compound & symmetry & case & method & remark & lattice thermal conductivity (kL) [W m⁻¹ K⁻¹] & κL (isotopically pure) [W m⁻¹ K⁻¹] & κph with boundary scattering for 100 nm grains [W m⁻¹ K⁻¹] & phonon thermal diffusivity Dph [mm²/s] & CV per unit volume [MJ/(m³ K)] & heat-capacity-weighted anharmonic phonon linewidth as a percentage of frequency \\
\hline
Ba3FeSbO7 & I4mm & at 600 K & r2SCAN+U & - & 2.7 & 2.7 & 2.2 & 1.0 & 2.61 & 5.8 \\
CrB-type YSi & Cmcm & T = 600 K & r²SCAN & metallic, and in good metals electrons carry most of the heat; by r2SCAN, their part is 31 W/(m K) at 300 K; the lattice part leaves out scattering by electrons, so may be too high & 9.2 & 9.2 & 5.8 & 4.9 & 1.86 & 1.5 \\